DFT results

At the r²SCAN level, the (131) surface of Zr3CdO in Cmcm shows a surface energy per unit area of 1.70 J/m2.
At the r²SCAN level, a (102) slab of MgZnPtO4 in P4122, No. 91 (remark: may be polar) shows a surface energy per unit area of 1.91 J/m2.
At the r²SCAN level, a (11-2) slab of CaMg3GeN4 in Cm, No. 8 (remark: may be polar) shows a surface energy per unit area of 1.51 J/m2.
At the r²SCAN level, a (023) slab of Sc4GeS2 in Cmcm, No. 63 shows a surface energy per unit area of 1.09 J/m2.
At the r²SCAN+rVV10 level, a (100) slab of ZnInGaTe4 in I-4, No. 82 shows a surface energy per unit area of 0.51 J/m2.
According to r²SCAN+rVV10, a (230) slab of ZnAl2GeN4 in Pmn21, No. 31 has a surface energy per unit area of 2.34 J/m2.
At the r²SCAN+rVV10 level, the (0001) surface of ZnGeTeO6 in P312 shows a surface energy per unit area of 0.81 J/m2.
At the r²SCAN+rVV10 level, the (110) surface of Zn4TeS3 in P-43m shows a surface energy per unit area of 0.53 J/m2.
At the r²SCAN level, the (310) surface of SrCu3Ru4O12 in Im-3 shows a surface energy per unit area of 1.50 J/m2.
At the r²SCAN level, a (120) slab of LiLu4Ge4 in Pnma, No. 62 shows a surface energy per unit area of 1.25 J/m2.
At the r²SCAN level, a (01-15) slab of La2MgMnO6 in R-3, No. 148 shows a surface energy per unit area of 1.59 J/m2.
According to r²SCAN, the (11-1) surface of Mg2Si5N8 in Cc (remark: may be polar) has a surface energy per unit area of 2.40 J/m2.